SevenNet-0 (machine-learned potential) predicts that hexagonal ordered Ta0.5Nb0.5N (space group P-6, hexagonal) has a bulk elastic modulus of 285 GPa.
PBEsol gives orthorhombic Zn3STe2 (space group C222, orthorhombic) (ε_biax = -2.4% in the (001) plane) a conduction-band effective mass of 0.11 mₑ.
PBEsol gives rhombohedral La4Y2O9 (space group R3, rhombohedral) (ε_biax = -1% in the (0001) plane) a unit-cell parameter a of 6.554 Å, a c lattice constant of 18.09 Å, a volumetric mass density of 6.494 g cm⁻³, a ⟨dNN⟩ of 2.318 Å, a shortest Y–neighbor distance in the first coordination shell of 2.201 Å and a longest Y–neighbour distance in the first coordination sphere of 2.267 Å.
MACE-MPA-0+D3(BJ) (machine-learned potential) gives anatase titanium(IV) oxide (space group I41/amd, tetragonal) an energy difference ΔE with respect to the C2/m phase of -3.64 meV/atom.
PBEsol predicts that InAuPdSn (space group P3m1) has an ab-plane ρ × λ of 8.290 10⁻¹⁶ Ω m² and a c-axis resistivity–mean free path product of 13.16 10⁻¹⁶ Ω m².
r2SCAN gives tetragonal barium calcium tungsten oxide (Ba2CaWO6) (space group I4/m, tetragonal) (ε_biax = -3% in the (110) plane) a ΔE vs. the undeformed cell of 25.70 meV/atom and a mean in-plane stress σ∥ (positive = tensile) of -9.512 GPa.
rigid-ion Morse (force field) gives tetragonal rutile tin(IV) oxide (external pressure of 4.5 GPa) (remark: without LO-TO splitting) a highest optical phonon frequency at Γ of 885 1/cm. As measured, SnO2 (rutile, P42/mnm) at ambient pressure has a highest zone-centre phonon of 777 cm⁻¹ (single crystal, B2g mode).
MACE-MPA-0 (machine-learned potential) predicts that Ge4S7Se (space group R3m) has an elastic tensor component C44 of 27.06 GPa.